CsRb2AcF6 (C2/m, no. 12) / r2SCAN with spin–orbit coupling / valence-band spin-orbit splitting Δ_SO: 0.58 eV / valence-band spin splitting Δ_v: 0.00 meV / valence-band linear Rashba/Dresselhaus spin-splitting coefficient: 0.00 eV Å / conduction-band spin splitting: 0.00 meV / conduction-band spin-splitting coefficient α: 0.00 eV Å
LiHBrCl (Cm, no. 8) / r2SCAN with spin–orbit coupling / valence-band spin-orbit splitting Δ_SO: 0.46 eV / valence-band spin splitting Δ_v: 0.00 meV / conduction-band spin splitting: 0.00 meV
cubic perovskite SrTiO3 / r2SCAN with spin–orbit coupling / valence-band spin-orbit splitting Δ_SO: 0.018 eV / valence-band spin splitting Δ_v: 0.00 meV / valence-band linear Rashba/Dresselhaus spin-splitting coefficient: 0.00 eV Å / split-off gap in the conduction band: 0.029 eV / conduction-band spin splitting: 0.00 meV
Li4Sc3InS8 (R-3m, no. 166) / r2SCAN with spin–orbit coupling / valence-band spin-orbit splitting Δ_SO: 0.098 eV / valence-band spin splitting Δ_v: 0.00 meV / valence-band linear Rashba/Dresselhaus spin-splitting coefficient: 0.00 eV Å / conduction-band spin splitting: 0.00 meV / conduction-band spin-splitting coefficient α: 0.00 eV Å
RaBe2As2 (I4/mmm) / r2SCAN with spin–orbit coupling / valence-band spin-orbit splitting Δ_SO: 0.52 eV / valence-band spin splitting Δ_v: 0.00 meV / valence-band linear Rashba/Dresselhaus spin-splitting coefficient: 0.00 eV Å / conduction-band spin splitting: 0.00 meV / conduction-band spin-splitting coefficient α: 0.00 eV Å
Na2Y2HfSe6 (C2/m, no. 12) / r2SCAN with spin–orbit coupling / valence-band spin-orbit splitting Δ_SO: 0.45 eV / valence-band spin splitting Δ_v: 0.00 meV / valence-band linear Rashba/Dresselhaus spin-splitting coefficient: 0.00 eV Å / conduction-band spin splitting: 0.00 meV / conduction-band spin-splitting coefficient α: 0.00 eV Å
Na8TiP4 (Fd-3m, no. 227) / r2SCAN with spin–orbit coupling / valence-band spin-orbit splitting Δ_SO: 0.023 eV / valence-band spin splitting Δ_v: 0.00 meV / valence-band linear Rashba/Dresselhaus spin-splitting coefficient: 0.00 eV Å / conduction-band spin splitting: 0.00 meV / conduction-band spin-splitting coefficient α: 0.00 eV Å
beta-Cu2HgI4 / r2SCAN with spin–orbit coupling / valence-band spin-orbit splitting Δ_SO: 0.43 eV / valence-band spin splitting Δ_v: 3 meV / conduction-band spin splitting: 6 meV / conduction-band spin-splitting coefficient α: 0.27 eV Å